r2SCAN with independent particles and HSE06's gap, where absorption reaches 1 per μm gives Na5VO4(SO4) (P2_1) (gap: HSE06, wavelength: 589, thickness: 500) a photon energy at which absorption reaches 1 per μm of 5.90 eV.
DFT-r2SCAN gives Mg2TaN3 (Cc) a density of 7.23 g/cm³ and a cohesive energy of 5.60 eV/atom.